Calculations on Pd substituting for Si at the 90° Shockley partial in cubic silicon (space group Fd-3m, No. 227) (Burgers vector 1/6⟨112⟩, line along ⟨110⟩, glide plane (111), core structure: glide set, with the single-period reconstruction, one defect per 15.4 Å of line) with HSE06 on r²SCAN geometries (remark: the same calculation in r2SCAN missed its lab check) yield a defect–dislocation interaction energy, attraction counted as positive, Fermi energy 0.1 eV above the valence band edge of 1.62 eV and a defect–dislocation interaction energy, attraction counted as positive, Fermi energy 0.98 eV above the valence band edge of 1.87 eV.
Calculations on W on Si's site at the C core of the Frank partial of vacancy type in SiC (space group P63mc) (4H polytype, Burgers vector 1/4[0001], line along ⟨11-20⟩, fault plane (0001), lowest core structure found, one defect per 12.3 Å of line) with dielectric-dependent r²SCAN hybrid on r²SCAN geometries (remark: the same calculation in r2SCAN missed its lab check in Si) yield a segregation energy from the bulk (charge state +1) to the dislocation core (charge state 0), Fermi level at mid-gap, sign chosen so that positive means attraction of 2.47 eV.